DFT results

[rev-vdW-DF2] pseudomorphic Zr on bare cubic TaN(100) (remark: the same calculation in r2SCAN+rVV10 missed its lab check on wetting; a layer relaxed to another structure in this method; a soft, vacancy-free slab, unlike the real crystal; the slab's layers can slide, which moves energies by 0.2 eV): ΔEf (ML 3) per atom vs. unstrained bulk metal = -0.15 eV
[PBEsol] pseudomorphic Al on Au(110) (remark: the same calculation in r2SCAN+rVV10 missed its lab check on wetting): ΔEf (ML 3) per atom vs. unstrained bulk metal = -0.16 eV, energy to add 2 monolayers together from the unstrained bulk metal, per cell with one atom in each = -0.69 eV
[rev-vdW-DF2] pseudomorphic Ru on Au(110) (remark: the same calculation in r2SCAN+rVV10 missed its lab check on wetting; two layers have merged into one denser, buckled layer): ΔEf (ML 3) per atom vs. unstrained bulk metal = 0.19 eV
[RPBE] Co lattice-matched in-plane to an V(110) substrate (remark: the same calculation in r2SCAN+rVV10 missed its lab check on wetting; a layer relaxed to another structure in this method): ΔEf (ML 3) per atom vs. unstrained bulk metal = 0.15 eV